DFT results

At the r2SCAN+D4 level, AgCs$_5$O$_2$Te in No. 123 shows a mean electronic relative permittivity of 3.472 and a long-wavelength refractive index (mean over directions) of 1.863.
According to SOGGA11, NbNi in No. 123 has an elastic constant C44 of 92.21 GPa.
According to PBEsol, half-Heusler TiPtGe in F-43m (at 5 GPa) has a volume of 16.8 Å³/atom.
At the HSE06 level, GaAl2P3 in Immm shows a density of states within about 0.2 eV of the Fermi level of 0.346 states/eV per atom.
At the r2SCAN level, AsZr$_2$ in No. 139 (-2% uniaxial strain parallel to [001]) shows a density of states within about 0.2 eV of the Fermi level of 0.576 states/eV per atom, an energy relative to the unstrained cell of 5.010 meV/atom and a uniaxial stress, positive in tension of -4.337 GPa.
According to rVV10, SSb$_2$SeTe in No. 11 (under biaxial strain of +3% in the (010) plane) (remark: without LO-TO splitting) has a highest zone-center phonon of 245 cm-1.
At the PBEsol level, CN$_5$Ti$_6$ in No. 187 shows a shear modulus (Hill average) of 98.37 GPa, a Young's modulus (Hill average) of 262.8 GPa, an elastic constant C11 of 497.8 GPa, an elastic constant C12 of 159.6 GPa, an elastic constant C13 of 90.94 GPa and an elastic constant C33 of 734.0 GPa.
According to r2SCAN-L, LaPPd in No. 187 has a volume of 21.2 Å³/atom.